Relaxed structures from a DFT study of the reaction O-Ge(OMe)3* + Se(SiMe3)2 → O-Ge(OMe)2(Se(SiMe3))* + SiMe3(OMe) (ligand swap with a co-reactant; following O-H* + Ge(OMe)4 → O-Ge(OMe)3* + MeOH; the grafted Ge is bonded to one O of the surface) on α-cristobalite SiO2(101) with 4.9 single silanols per nm²

They can include metastable forms, forms that only their symmetry keeps from distorting, and reference structures, such as a clean host or a free molecule. Many lattices were held, and may come from another functional. Learned potentials proposed many of the starting structures, and made any amorphous part.

A slab (5 C, 1 Ge, 30 H, 66 O, 1 Se and 33 Si atoms), relaxed in r2SCAN+rVV10 with the first 40 atoms held:
136
Lattice="12.8567 0 0 -2.0524 12.6918 0 0 0 30" pbc="T T F"
H 7.08 2.814 6
H 3.353 5.987 6
H -0.375 9.16 6
H 8.755 12.333 6
H 1.73 0.184 6.474
H 10.859 3.357 6.474
H 7.132 6.53 6.474
H 3.405 9.703 6.474
O 5.86 1.102 7.332
O 2.133 4.275 7.332
O 11.262 7.448 7.332
O 7.535 10.621 7.332
Si 6.589 2.542 7.355
Si 2.862 5.715 7.355
Si -0.866 8.888 7.355
Si 8.264 12.061 7.355
Si 2.254 0.294 7.843
O 9.266 0.518 7.774
Si 11.383 3.467 7.843
O 5.539 3.691 7.774
Si 7.656 6.64 7.843
O 1.812 6.864 7.774
Si 3.929 9.813 7.843
O 10.942 10.037 7.774
O 0 2.816 7.898
O 9.129 5.989 7.898
O 5.402 9.162 7.898
O 1.675 12.335 7.898
Si 5.232 0.017 8.345
O 2.383 1.84 8.29
Si 1.505 3.19 8.345
O 11.512 5.013 8.29
Si 10.634 6.363 8.345
O 7.785 8.186 8.29
Si 6.907 9.536 8.345
O 4.058 11.358 8.29
O 7.806 2.577 8.414
O 4.078 5.75 8.414
O 0.351 8.923 8.414
O 9.48 12.096 8.414
Si 9.111 1.722 8.846
Si 5.379 4.892 8.849
Si 10.776 11.236 8.849
O 10.409 2.681 8.865
O 6.68 5.85 8.865
Si 1.65 8.065 8.857
O 2.954 9.02 8.866
O -0.774 12.189 8.869
O 5.234 0.638 9.835
O 1.538 3.826 9.828
O 10.678 7.018 9.816
O 6.898 10.171 9.834
O 8.964 1.147 10.349
O 5.205 4.292 10.339
O 10.523 10.653 10.332
O 1.457 7.494 10.356
O 9.186 5.366 11.196
Si 9.995 6.769 11.248
Si 4.594 0.411 11.3
O 0.122 2.138 11.254
Si 0.883 3.569 11.274
O 5.466 8.557 11.329
Si 6.276 9.956 11.307
O 1.783 11.677 11.33
O 3.582 1.626 11.637
O -0.157 4.761 11.606
O 8.98 7.973 11.583
O 5.3 11.189 11.683
Si 11.079 10.822 11.842
Si 9.46 1.404 11.868
Si 5.69 4.53 11.864
Si 1.944 7.683 11.893
O -0.311 10.175 11.945
O 7.162 3.908 12.128
O 3.411 7.047 12.105
O 10.909 0.766 12.172
O 9.586 2.976 12.214
O 5.816 6.1 12.201
O -1.637 12.383 12.238
Si 8.704 4.323 12.341
O 2.063 9.238 12.307
O 5.787 0.478 12.394
Si 12.477 1.084 12.384
O 2.032 3.599 12.411
O 11.145 6.754 12.385
Si 4.945 7.451 12.402
O 7.472 9.968 12.397
Si 1.186 10.596 12.395
Si -0.386 5.897 12.739
O 8.379 0.69 12.83
Si 3.37 2.762 12.779
O 4.644 3.763 12.829
O 0.889 6.884 12.831
Si 8.774 9.077 12.752
O 10.062 10.052 12.842
Si 5.076 12.356 12.778
O 8.926 5.007 13.809
O -0.111 1.72 13.865
O 5.089 8.006 13.916
O 1.152 11.232 13.87
H 9.837 4.97 14.14
H 0.812 1.687 14.163
O 3.062 2.11 14.23
O -0.75 5.186 14.164
H 8.688 7.395 14.222
H 5.971 8.246 14.224
O 8.453 8.33 14.163
O 4.923 11.717 14.255
H -0.295 4.361 14.366
H 6.684 2.501 14.522
H 1.846 11.092 14.548
H 7.561 11.548 14.514
H 3.775 1.591 14.654
H 8.983 1.936 14.947
H 9.226 11.812 15.041
O 5.38 1.145 15.44
H 10.687 2.105 15.367
C 6.113 2.38 15.45
C 8.211 11.588 15.39
H 5.385 3.189 15.517
Ge 4.197 12.305 15.742
C 9.69 1.897 15.777
H 8.221 10.6 15.855
O 2.855 11.168 15.953
H 6.788 2.428 16.31
H 9.433 2.684 16.49
Si 9.734 0.218 16.574
H 1.244 10.559 17.042
C 2.028 11.313 17.114
H 1.569 12.307 17.153
Se 5.614 12.387 17.552
H 11.838 0.453 17.807
H 2.608 11.141 18.025
C 10.805 0.236 18.101
H 8.746 11.96 18.608
H 10.49 1.002 18.814

A free molecule (4 C, 12 H, 1 O and 1 Si atoms), relaxed in r2SCAN+rVV10:
18
pbc="F F F"
C 1.005 1.966 0.886
O 0.717 1.252 -0.301
H 1.468 2.916 0.612
H 1.703 1.415 1.529
H 0.097 2.181 1.464
C 0.859 -1.443 0.723
Si -0.081 -0.197 -0.302
C -0.152 -0.704 -2.087
C -1.796 0.015 0.404
H 1.882 -1.569 0.354
H 0.917 -1.146 1.774
H 0.371 -2.422 0.689
H -0.667 -1.661 -2.209
H 0.853 -0.809 -2.505
H -0.684 0.042 -2.684
H -2.365 0.76 -0.16
H -1.773 0.33 1.451
H -2.352 -0.927 0.362
